DFT results

BaPd$_{3}$Hf$_{4}$O$_{12}$ (Im$\bar{3}$, #204), (310) surface plane | r²SCAN+rVV10 (remark: may be polar) | surface energy per unit area 1.66 J/m^2
W3MoSe8 (P-6m2) | DD-r²SCANH with spin-orbit coupling | DD-r2SCANH minimum direct gap minus fundamental gap 0.24 eV
Mg3B5C (P-6m2) | r2SCAN | formation energy from the elements -0.13 eV atom⁻¹
Be$_{2}$PH (I$\bar{4}$2d, #122) | r2SCAN | cell volume per atom 10.3 Å³ per atom
Ti$_{2}$NbC$_{3}$ (P$\bar{3}$m1, #164) | r2SCAN | magnetic moment 0.00 Bohr magnetons per atom
Pt$_{5}$BeSi$_{2}$ (P4/nmm, #129) | r2SCAN | shear modulus of elasticity 78 GPa | Young modulus 209 GPa
KNa$_{3}$InGa$_{3}$BiSb$_{15}$ (Pm, #6) | r²SCAN+rVV10 | theoretical density 5.44 g/cm³ | ΔE vs. competing phases 12 meV per atom
KTeOF3 (P21) | at 0 K, r²SCAN | largest component of the clamped Pockels tensor 3.37 pm/V | maximum clamped n³r/ε (ε along the applied field) 2.06 pm/V | constant-strain EO figure of merit n³r in the most favorable direction 11.2 pm/V
CaFeSbO$_{5}$ (C2/c, #15), (011) surface plane | r²SCAN+U (remark: perhaps lowered by a distortion) | surface energy per unit area 1.25 J/m^2
NaBiS$_{2}$ (R$\bar{3}$m, #166) | r2SCAN | cell volume per atom 23.9 Å³ per atom
CsMnH$_{3}$ (P6$_{3}$/mmc, #194) | r2SCAN | cell volume per atom 18.2 Å³ per atom
Y3AuO (Cmcm) | r2SCAN | theoretical density 7.50 g/cm³ | ΔE vs. competing phases 58 meV per atom | cohesive energy 5.38 eV atom⁻¹ | DOS at the Fermi level 0.79 per eV per atom
Tl$_{2}$GeS$_{4}$ (C2/m, #12) | r²SCAN+rVV10 | formation energy from the elements -0.40 eV atom⁻¹
WMoSe$_{4}$ (P$\bar{6}$m2, #187), carriers: electrons | a model fitted to full electron-phonon transport (PBEsol, on bands fitted to HSE06's, with spin-orbit coupling) | maximum n-type power factor (direction-averaged, from a model fitted to full matrix elements) 52 μW/(cm K²)
Ca$_{2}$Al$_{3}$O$_{6}$ (P6$_{3}$mc, #186) | HSE06 | magnetic moment 0.00 Bohr magnetons per atom
ThMo6Te3Se5 (R3) | r²SCAN+rVV10 (remark: with spin-orbit coupling) | ΔE vs. competing phases 44 meV per atom